DFT results

According to HSE06-D3(BJ)//r2SCAN+rVV10, an inhibitor layer of tris(dimethylamino)(methyl)silane (bound by SiMe(NMe2)3 + H* → SiC5H15N2* + C2H7N) on amorphous HfO₂ with 6.7×10¹⁴ OH/cm² (1.19 nm² surface unit cell) (remark: r2SCAN+rVV10 missed its lab check on layers' densities and losses; one patch of a glass that a learned potential made; this layer may not form) has a saturation coverage, until sites run out or further molecules gain over 0.5 eV less than the first of 1.7 molecules per nm².
According to optB88-vdW//r2SCAN+rVV10, an inhibitor layer of (dimethylamino)dimethyl(octyl)silane (bound by SiMe2(nOct)(NMe2) + H* → SiC10H23* + C2H7N) on amorphous SiO2 with 4.1 OH per nm² (1.45 nm² cell) (remark: r2SCAN+rVV10 missed its lab check on layers' densities and losses; one patch of a glass that a learned potential made; the slab has a lower form) has a saturation coverage, until sites run out or further molecules gain over 0.6 eV less than the first of 2.8 molecules per nm².
According to RPBE//r2SCAN+rVV10, an inhibitor layer of diethyl sulfide (bound by Et2S → C2H5S* + C2H5*) on clean ruthenium (0001) surface (1.57 nm² surface unit cell) (remark: r2SCAN+rVV10 missed its lab check on layers' densities and losses; this form may be reached only by further steps) has a saturation coverage, until sites run out or further molecules gain over 1.7 eV less than the first of 2.5 molecules per nm².
At the rev-vdW-DF2//r2SCAN+rVV10 level, an inhibitor layer of hexafluoroacetylacetone (enol) (bound by Hhfac + OH* → C5HO2F6* + H2O) on amorphous Al₂O₃ with 7.2×10¹⁴ OH/cm² (1.11 nm² surface unit cell) (remark: r2SCAN+rVV10 missed its lab check on layers' densities and losses; one patch of a glass that a learned potential made; the slab has a lower form) shows a saturation coverage, until sites run out or further molecules gain over 1.0 eV less than the first of 1.8 molecules per nm².
At the optB88-vdW//r2SCAN+rVV10 level, an inhibitor layer of aniline (bound by aniline → C6H6N* + ½ H2) on clean cobalt (0001) surface (1.47 nm² surface unit cell) (remark: r2SCAN+rVV10 missed its lab check on layers' densities and losses) shows a saturation coverage, until sites run out or further molecules gain over 1.2 eV less than the first of 2.7 molecules per nm².
At the r2SCAN+rVV10 level, an inhibitor layer of butyltrihydroxysilane (bound by Si(nBu)(OH)3 → SiC4H11O3* + ½ H2) on bare (100) face of TiN (1.78 nm² surface unit cell) (remark: this method missed its lab check on layers' densities and losses; its electronic state is in doubt) shows a saturation coverage, until sites run out or further molecules gain over 1.6 eV less than the first of 5.6 molecules per nm².
At the optB88-vdW//r2SCAN+rVV10 level, an inhibitor layer of phenylphosphonic acid (bound by PhPO3H2 → PC6H6O3* + ½ H2) on clean molybdenum (110) surface (1.54 nm² surface unit cell) (remark: r2SCAN+rVV10 missed its lab check on layers' densities and losses) shows a saturation coverage, until sites run out or further molecules gain over 2.0 eV less than the first of 2.0 molecules per nm².
According to ωB97M-V//r2SCAN+rVV10, an inhibitor layer of acetylacetone (enol) (bound by Hacac + NH2* → C5H7O2* + NH3) on amorphous Si₃N₄ with surface densities of 4.3 NH₂ and 4.3 NH per nm² (1.16 nm² surface unit cell) (remark: r2SCAN+rVV10 missed its lab check on layers' densities and losses; one patch of a glass that a learned potential made; the slab has a lower form; this layer may not form) has a saturation coverage, until sites run out or further molecules gain over 0.5 eV less than the first of 3.4 molecules per nm².
According to RPBE//r2SCAN+rVV10, an inhibitor layer of (dimethylamino)dimethyl(octyl)silane (bound by SiMe2(nOct)(NMe2) → SiC11H26N* + CH3*) on clean tungsten (110) surface (1.48 nm² surface unit cell) (remark: r2SCAN+rVV10 missed its lab check on layers' densities and losses; this form may be reached only by further steps) has a saturation coverage, until sites run out or further molecules gain over 1.6 eV less than the first of 1.3 molecules per nm².
At the r2SCAN+rVV10 level, an inhibitor layer of (dimethylamino)trimethylsilane (bound by SiMe3(NMe2) → SiC5H14N* + ½ H2) on bare Cu(111) (1.48 nm² cell) (remark: this method missed its lab check on layers' densities and losses; the full layer is unfavourable at 200 °C and 100 Pa; the full layer's count is a toss-up; this layer may not form) shows a saturation coverage, until sites run out or further molecules gain over 0.5 eV less than the first of 2.0 molecules per nm².
At the r2SCAN+rVV10 level, an inhibitor layer of aniline (bound by aniline + OH* → C6H6N* + H2O) on a-MoO₃ with 4.1 OH/nm² (Mo native oxide model) (1.46 nm² surface unit cell) (remark: this method missed its lab check on layers' densities and losses; one patch of a glass that a learned potential made; this layer may not form) shows a saturation coverage, until sites run out or further molecules gain over 0.5 eV less than the first of 2.7 molecules per nm².
According to rev-vdW-DF2//r2SCAN+rVV10, an inhibitor layer of aniline (bound by aniline + OH* → C6H6N* + H2O) on (0001)-oriented wurtzite ZnO with a hydroxyl-terminated surface carrying 5.6 bridged OH groups/nm² (1.44 nm² surface unit cell) (remark: r2SCAN+rVV10 missed its lab check on layers' densities and losses; the full layer is unfavourable at 200 °C and 100 Pa) has a saturation coverage, until sites run out or further molecules gain over 0.8 eV less than the first of 4.9 molecules per nm².